formula	case	functional	remark	result
amorphous HfO2 with 6.7 OH per nm², then with OH replaced by Cl at 6.7 per nm²	recoil ejection of HfCl from the surface, single trajectory, E_recoil = 15.38 eV, HfCl with its bridging ligands kicked collectively along the outward normal, 3 Hf–O + 3 Hf–Cl + 1 Cl–Hf bonds to the surface, Hf depth 3.66 Å below the top atom, cell area 1.19 nm², 0 K, leaving fragment = kicked atoms + ligands still attached − any lost	r²SCAN molecular dynamics	may be off, as the trajectory didn't conserve energy well; a learned potential made the glass	kinetic energy of the departing fragment along the normal (at 15.21 fs) 12.92 eV; kinetic energy of the departing fragment along the normal (at 31.55 fs) 9.12 eV; kinetic energy of the departing fragment along the normal (at 48.88 fs) 6.23 eV; kinetic energy of the departing fragment along the normal (at 71.79 fs) 4.09 eV; kinetic energy of the departing fragment along the normal (at 101.95 fs) 2.71 eV; kinetic energy of the departing fragment along the normal (at 137.74 fs) 1.86 eV
α-Al2O3(0001), clean to start with, with oxygen replaced by 2 fluorine atoms at 5.1 per nm²	recoil ejection of AlF from the surface, single trajectory, E_recoil = 16.07 eV, AlF with its bridging ligands kicked collectively along the outward normal, 2 Al–O + 2 Al–F + 1 F–Al bonds to the surface, Al depth 1.70 Å below the top atom, cell area 1.37 nm², 0 K, leaving fragment = kicked atoms + ligands still attached − any lost	r²SCAN molecular dynamics	-	kinetic energy of the departing fragment along the normal (at 76.22 fs) 2.91 eV; kinetic energy of the departing fragment along the normal (at 92.31 fs) 1.93 eV; kinetic energy of the departing fragment along the normal (at 114.27 fs) 0.70 eV; kinetic energy of the departing fragment along the normal (at 153.56 fs) 0.78 eV
β-Si3N4(0001) functionalized with 6.0 NH2 and 6.0 NH per nm² and then modified by adding 0.7 HCl per nm²	recoil ejection of Si(NH3) from the surface, one trajectory at 0 K in a 1.50 nm² cell, Si(NH3) recoiling as a unit along the outward normal with 33.18 eV, with 3 Si-N bonds to the surface and Si 2.70 Å under the highest atom, departing fragment: kicked atoms with clinging ligands, less any broken away	r²SCAN molecular dynamics	-	kinetic energy of the departing fragment along the normal (at 38.03 fs) 12.68 eV; kinetic energy of the departing fragment along the normal (at 45.33 fs) 11.04 eV; kinetic energy of the departing fragment along the normal (at 69.95 fs) 2.19 eV; kinetic energy of the departing fragment along the normal (at 84.3 fs) 1.98 eV; kinetic energy of the departing fragment along the normal (at 97.09 fs) 1.86 eV
(10-10) surface of wurtzite ZnO, originally clean, then Cl-substituted (O replaced by 2 Cl, 1.5 per nm²)	recoil ejection of ZnCl from the surface, single trajectory, E_recoil = 6.541 eV, ZnCl with its bridging ligands kicked collectively along the outward normal, 2 Zn–O + 1 Zn–Cl + 2 Cl–Zn bonds to the surface, Zn depth 2.85 Å below the top atom, cell area 1.34 nm², 0 K, leaving fragment = kicked atoms + ligands still attached − any lost	r²SCAN molecular dynamics	-	kinetic energy of the departing fragment along the normal (at 15.69 fs) 5.46 eV; kinetic energy of the departing fragment along the normal (at 33.17 fs) 3.95 eV; kinetic energy of the departing fragment along the normal (at 51.17 fs) 3.11 eV; kinetic energy of the departing fragment along the normal (at 72.17 fs) 2.32 eV; kinetic energy of the departing fragment along the normal (at 99.17 fs) 1.54 eV; kinetic energy of the departing fragment along the normal (at 129.17 fs) 1.28 eV
m-ZrO2(-111) (bare, then O exchanged for 2 F, 10.5/nm²)	recoil ejection of ZrF from the surface, single trajectory, E_recoil = 19.78 eV, ZrF with its bridging ligands kicked collectively along the outward normal, 3 Zr–O + 4 Zr–F + 1 F–Zr bonds to the surface, Zr depth 4.33 Å below the top atom, cell area 1.33 nm², 0 K, leaving fragment = kicked atoms + ligands still attached − any lost	r²SCAN molecular dynamics	may be off, as the trajectory didn't conserve energy well	kinetic energy of the departing fragment along the normal (at 9.06 fs) 17.42 eV; kinetic energy of the departing fragment along the normal (at 19.05 fs) 13.51 eV; kinetic energy of the departing fragment along the normal (at 30.03 fs) 10.58 eV; kinetic energy of the departing fragment along the normal (at 41.61 fs) 8.69 eV; kinetic energy of the departing fragment along the normal (at 54.76 fs) 7.65 eV; kinetic energy of the departing fragment along the normal (at 68.85 fs) 6.89 eV
Si0.5Ge0.5(100)-(2×1) with one H per dimer atom plus 1.6 additional O per nm²	recoil ejection of SiO2 from the surface, kick along the outward normal to the group SiO2 as a whole with ligands that it shared with its neighbours, which has 1 Si-Si, 1 Si-Ge and 2 O-Si bonds to the surface and whose Si lies 2.70 Å below the highest atom, 1.22 nm² cell at 0 K, one trajectory after a recoil of 13.35 eV, the departing fragment being the kicked atoms with any ligands that hung on them, less any that have broken away	r²SCAN molecular dynamics	-	kinetic energy of the departing fragment along the normal (at 102.41 fs) 1.36 eV; kinetic energy of the departing fragment along the normal (at 127.91 fs) 0.90 eV; kinetic energy of the departing fragment along the normal (at 160.91 fs) 0.35 eV; kinetic energy of the departing fragment along the normal (at 220.91 fs) 0.51 eV; kinetic energy of the departing fragment along the normal (at 222.41 fs) 0.51 eV; kinetic energy of the departing fragment along the normal (at 223.91 fs) 0.51 eV